Computed values

compound, system, method, remark, ECN of V, maximum displacement d_max of V from its ideal site [Å], ⟨Ga–X⟩ bond length [Å], shortest Ga bond length [Å], ECN of Ga, maximum displacement d_max of Ga from its ideal site [Å]
rutile TiO₂ with 1 Ti replaced by Ga and 1 by V in a supercell of 16 formula units, "lowest arrangement found, stress-free, space group Cm", r2SCAN+rVV10, not checked against measurements, 4.8, 0.21, 1.969, 1.952, 6, 0.07